Q: What does rMS-RPBEl give for orthorhombic HfIrAl₂ (010) in Cmcm, no. 63 (thickness t = 19.1 Å)?
A: The DOS near EF (about ±0.2 eV) is 0.339 states/eV per atom.